[r²SCAN] Cs2AgCuBr6 [I4/mmm], (100) surface, 7.4 Å film: IP = 6.50 eV
[HISS] tetragonal Sr2SnGe2 [No. 127], neutral strontium self-interstitial, supercell of 30 atoms (remark: doubtful: the cell's symmetry or starting geometry may have kept it from a lower structure): density of states within about 0.4 eV of the Fermi energy = 0.305 states/eV per atom
[GGA-PBEsol] BaRh2In5, (010) slab, around 8 Å in thickness, indices relative to the ordered structure's axes: cell parameter a = 4.344 Å, length of lattice vector b = 11.08 Å, mean nearest-neighbor separation = 2.742 Å, z_max − z_min of the atomic positions = 6.808 Å
[PET-OMat-S (machine-learned potential)] cubic PdNi4S8 [No. 216]: bulk modulus B = 80 GPa
[r²SCAN] orthorhombic ScCoSn4 [No. 69]: c = 12.75 Å
[HSE] Mg2Ag3In [P-3m1], (10-10) surface, 8.1 Å film: computed energy gap = 0.00 eV
[WC] Ta3GeSi5, (001) slab, thickness ≈ 13 Å, indexed as {0001} in the underlying hexagonal cell: E_vac − EF = 4.17 eV
[HSE] monoclinic Cd5HgSe4Te2 [No. 8], neutral selenium antisite on the tellurium site (next to 4 Cd), supercell of 36 atoms: computed largest energy gap near the Fermi level = 0.972 eV, computed gap between the highest occupied and lowest unoccupied levels = 0.972 eV
[GGA-PBEsol] tetragonal In2PSb [No. 122]: C44 = 34.14 GPa, Poisson's ratio νH in the Hill approximation = 0.292, calculated Vickers hardness (empirical relation) = 3.860 GPa, speed of sound (longitudinal, polycrystalline) = 4.028 km/s, polycrystalline transverse sound velocity = 2.184 km/s, Debye temperature from elastic constants = 234.5 K
[optB88-vdW] Ta2NbCN2 [P3m1], (11-20) surface, 7.4 Å film: density of states within about 0.2 eV of the Fermi energy = 0.561 states/eV per atom
[HSE] orthorhombic ScGaAl [No. 62], (0 0 1) facet, 7.9 Å thick film: density of states within about 0.2 eV of the Fermi energy = 0.359 states/eV per atom
[MACE-MPA-0 (machine-learned potential)] tetragonal HfCo2Ga5 [No. 139], (1 0 0) facet, 3.9 Å thick film: surface energy γ = 1.44 J/m2
[PET-OMAD-S (machine-learned potential)] rhombohedral Rb2KCu3As2 [No. 166]: bulk modulus B = 23 GPa
[DFT-LDA] Ta2AlC MAX phase [P63/mmc]: density of states within about 0.4 eV of the Fermi energy = 0.316 states/eV per atom
[HSEsol] B2 PdAl [No. 221], cobalt-for-aluminum substitution, 1/16 substitution: density of states within about 0.4 eV of the Fermi energy = 0.266 states/eV per atom, spin polarization near EF = -0.50 %, maximum site-projected spin moment = 2.104 Bohr magnetons
[SevenNet-l3i5 (machine-learned potential)] orthorhombic Sc2IrBiO8 [No. 65], neutral iridium antisite on the scandium site, 24-atom cell, chemical potentials of the pure elements (remark: not the ground state): formation energy = 6.94 eV